Computed values

* gas-phase formation of InHF2 and AlH2F from InF3 and AlH3 via ligand exchange: collision theory for hard spheres 5 Å across (remark: not checked against measurements; no saddle was found, and the real rate may be far lower; the pair may be trapped as a complex) common logarithm of an upper bound on the second-order rate coefficient in cm³ molecule⁻¹ s⁻¹ at 100 °C in the infinite-pressure limit -9.4, common logarithm of an upper bound on the second-order rate coefficient in cm³ molecule⁻¹ s⁻¹ at 200 °C in the infinite-pressure limit -9.3, common logarithm of an upper bound on the second-order rate coefficient in cm³ molecule⁻¹ s⁻¹ at 300 °C in the infinite-pressure limit -9.3, common logarithm of an upper bound on the second-order rate coefficient in cm³ molecule⁻¹ s⁻¹ at 400 °C in the infinite-pressure limit -9.2
* glassy In2O3, O atom (neighbours In at 2.07 Å (which has 5 O), In at 2.14 Å (5 O), In at 2.18 Å (5 O), In at 2.33 Å (6 O)), no defects, quench #4, broadening = 1 eV, energy calibrated to expt. ZnO peak: r2SCAN with half a core hole (remark: not checked against measurements; a learned potential made the glass) oxygen K-edge photoabsorption cross section at peak 1 of 2 1.01 Mb, X-ray absorption cross-section σ at the 2nd of 2 O K-edge peaks 1.08 Mb
* amorphous SiO2 with 4.1 OH per nm², reaction O-H* + Si2Cl6 → O-Si(SiCl3)Cl2* + HCl (first ligand exchange; SiCl3 = trichlorosilyl), 1.45 nm² cell: rev-vdW-DF2//r2SCAN+rVV10 (remark: r2SCAN+rVV10 missed its lab check on barriers; one patch of a glass that a learned potential made) ΔE‡ (from the adsorbed state) 0.84 eV, energy of the transition state above the separated reactants 0.14 eV, barrier for the back reaction of the adsorbed products 1.00 eV, Ea,overall incl. desorption (largest energy increase from any state to a later one) 0.84 eV
* clean α-Al2O3(0001) surface, surface Al atom (bonded to 3 O, and to I of the adsorbate; 0.4 Å above the adsorbate-free surface's top heavy atom; one of 3 alike) beside reacted HfI4 (split into HfI3 (on Al and O) and I (on Al)), adsorbed at an areal density of 0.73/nm²: HSE06 ΔSCF on r2SCAN+rVV10 geometries (remark: its lab check passed, but had no case like this; its calibration, in a metal, may not carry over; other products may be lower) EB(Al 2p3/2) (adsorbate-free surface E_vac = 0, calibrated to one experimental line) 79.00 eV
* β-RuP4: optB88-vdW//rev-vdW-DF2 (remark: not checked against measurements) harmonic formation enthalpy at 298 K relative to solid Ru and black P -0.442 eV per atom
* gas-phase dissociative electron attachment e⁻ + TaCl4(OMe) → TaCl3(OMe)⁻ + Cl: PBE0-D3(BJ)//ωB97X-D3(BJ) (remark: not checked against measurements) thermochemical threshold at 0 K 2.49 eV
* wurtzite GaN with Sc on 29.2% of the cation sites, stress-free, one quasi-random Ga34Sc14N48 cell: DFT (PBEsol) (remark: not checked against measurements) electromechanical coupling factor kt² 7.5 %
* the reaction Ti(HI)NI2* → TiNI2* + HI* on N/Ti-terminated TiN(100): harmonic transition-state theory on rev-vdW-DF2 (remark: this method missed its lab check on barriers; a bond is so stretched that an adsorbate may be little more than its pieces) base-10 logarithm of the forward reaction rate constant in s⁻¹ at 200 °C 10.1, base-10 logarithm of the forward reaction rate constant in s⁻¹ at 300 °C 10.5, base-10 logarithm of the forward reaction rate constant in s⁻¹ at 400 °C 10.8
* bare W(110), SiH3(NSi2H6) adsorbed on a full inhibitor layer of (dimethylamino)trimethylsilane (bound by SiMe3(NMe2) → SiC5H14N* + ½ H2; 2.0 per nm²), less one molecule per cell,, 1.48 nm² cell, gas at 10 Pa: transition-state theory on r2SCAN+rVV10 (remark: not checked against measurements; with estimated vibrations) log₁₀ of the equilibrium fractional surface coverage of the undissociated molecule at 250 °C, reactions excluded 0.0
* breakdown of CHC(C)O* into CCO* and CH* on an Rh(211) surface carrying a preadsorbed O layer of 16.9 atoms per nm², surface cell area 1.07 nm²: r2SCAN+rVV10//rev-vdW-DF2 (remark: the same calculation in rev-vdW-DF2 missed its lab check on clean surfaces' barriers; the surface itself rearranges; an adsorbed state may be short-lived; the layer rearranges into a lower form than its reference; the layer has a lower arrangement that the search missed; the energy of spin polarization is rev-vdW-DF2's; the layer rearranges into a higher form than its reference, and a lower one may exist; may include a further rebuilding of the surface; the layer is metastable; the slab's lower magnetic state isn't used) activation barrier for the back reaction starting from separately adsorbed products 1.70 eV
* clean Ge(100)-p(2×2) surface with asymmetric dimers, Hf atom (bonded to 4 Cl, and to Ge of the surface) of intact adsorbed HfCl4, adsorbed at an areal density of 0.78/nm²: r2SCAN ΔSCF on r2SCAN+rVV10 geometries (remark: its lab check passed, but had no case like this; its calibration, in a metal, may not carry over; less sure, as electrons probably drifted into a level that the hole pulls down; less sure for a transition metal in a compound) EB(Hf 4f7/2) (adsorbate-free surface E_vac = 0, calibrated to one experimental line) 21.46 eV
* random bcc W0.917Ru0.083 alloy: r2SCAN meta-GGA mean Bader partial charge of W 0.07 e, mean Bader partial charge of Ru -0.72 e
* a-Si3N4 surface bearing 4.3 NH2 groups and 4.3 NH groups per nm², reaction N-H* + Ru(EtCp)2 → N-Ru(EtCp)* + EtCpH (Ru(EtCp)2 = bis(ethylcyclopentadienyl)ruthenium), 1.16 nm² supercell: HSE06-D3(BJ)//r2SCAN+rVV10 (remark: r2SCAN+rVV10 missed its lab check on barriers; a higher saddle may lie on the way; a lower path may exist; its edge-sharing tetrahedra may be unusually reactive; one patch of a glass that a learned potential made; the slab has a lower form) saddle-point energy relative to the isolated reactants 1.68 eV
* hydroxylated monoclinic HfO2(-111), with 2.3 terminal OH and 2.3 bridging OH per nm², reaction O-H* + Ta(NMe2)5 → O-Ta(NMe2)4* + HNMe2 (first ligand exchange), 1.31 nm² cell: rev-vdW-DF2//r2SCAN+rVV10 (remark: r2SCAN+rVV10 missed its lab check on barriers; a barrierless path may exist) ΔE‡ (from the adsorbed state) 0.07 eV, energy of the transition state above the separated reactants -1.03 eV, barrier for the back reaction of the adsorbed products 0.58 eV, Ea,overall incl. desorption (largest energy increase from any state to a later one) 0.74 eV
* diamond cubic Si, substitutional copper atom, charge 0, spin 1/2, about Cs symmetry, nucleus: Cu with 4 Si at 2.28 to 2.37 Å, part of the defect, 2.37 Å from the atom with the most spin: r2SCAN on HSE06 geometries (remark: transition-metal guests' couplings missed their lab check; not the lowest state that a search found; not HSE06's ground state; may be spin-contaminated; sensitive to the k-mesh; rough, as it's sensitive to the k-mesh; the orbital term is left out, and may be large) axial hyperfine parameter b of copper-63 (A∥ = a_iso + 2b) -70.3 MHz
* sphalerite-type ZnO with Ca occupying 25% of the cation sublattice, cell and ions relaxed to zero stress, single Zn36Ca12O48 SQS cell: DFT-LDA (remark: not checked against measurements) lattice parameter a 4.628 Å